Computed values

Q: What does r2SCAN+D3(BJ) give for the neutral point defect v_Pt in sudovikovite (platinum diselenide) (27-atom cell) (remark: doubtful: the cell, or its vacuum, may be too small for this result)?
A: The electronic density of states near the Fermi level (within about 0.4 eV) is 0.235 states/eV per atom.

Task: estimate the r²SCAN result for a tetragonal Ag2 Ba2 Co1 O2 Se2(100) slab in I4/mmm, #139 (8.1 Å film) (remark: doubtful: the cell isn't fully relaxed).
Answer: electronic density of states near the Fermi level (within about 0.2 eV) 0.162 states/eV per atom, spin polarization near the Fermi level -24.81 % and largest single-site spin moment (m_max) 2.351 Bohr magnetons

Q: What does HSE give for hexagonal Ni2 Sc1 Si1 in P6₃/mmc, #194?
A: The electronic density of states near the Fermi level (within about 0.4 eV) is 0.364 states/eV per atom.

Q: What does rev-vdW-DF2 give for the neutral point defect Sn_W (next to 1 S and 5 Se) in monoclinic S4 Se4 Sn1 W3 in Pm, #6 (24-atom cell)?
A: The electronic density of states near the Fermi level (within about 0.4 eV) is 0.404 states/eV per atom.

Task: estimate the HSE result for a neutral Mg-on-Rh antisite in MgRh3Zn2O8 in R-3m (28-atom cell, from the pure elements) (remark: doubtful: it includes the strain energy of another functional's geometry).
Answer: energy of formation -2.3 eV

Task: estimate the DFT-LDA result for cubic Fe11 Si5 in Pm3̄m, #221.
Answer: electronic density of states near the Fermi level (within about 0.4 eV) 0.862 states/eV per atom, spin polarization near the Fermi level 28.76 % and largest single-site spin moment (m_max) 2.398 Bohr magnetons

Task: estimate the GGA-PBEsol result for trigonal Au1 Cu1 Pd1 Sn2 in P3m1, #156.
Answer: C33 189.0 GPa, C44 22.17 GPa, Poisson's ratio from the Hill-averaged bulk and shear moduli 0.408, polycrystalline longitudinal sound velocity 3.630 km/s, vt (polycrystal) 1.429 km/s and Debye characteristic temperature from elastic data 182.3 K

Task: estimate the r²SCAN result for the (100) surface of Cu2GaAsSe4 in I-42m (8.5 Å film).
Answer: electron work function 4.8 eV

Q: What does r2SCAN+SOC give for a hexagonal hafnium digermanide(0001) slab in P6₂22, #180 (21.0 Å film)?
A: The computed E_gap is 0.0 eV.
When bulk HfGe2 (Cmcm) is measured, the band gap is 0 eV (a metal, no gap).

Task: estimate the MACE-MPA-0 (machine-learned potential) result for the (11-20) surface of Co4PtNi2 in R3m (3.8 Å film).
Answer: surface energy σ 2.3 J m⁻²

Task: estimate the GGA-PBEsol result for a tetragonal molybdenum phosphide(110) slab in I4₁md, #109 (6.8 Å film).
Answer: electronic density of states near the Fermi level (within about 0.2 eV) 0.811 states/eV per atom

Q: What does PET-OMAD-S (machine-learned potential) give for tetragonal Ir2 V1 Zn1 in P4/mmm, #123?
A: The volume per atom is 13 Å³/atom.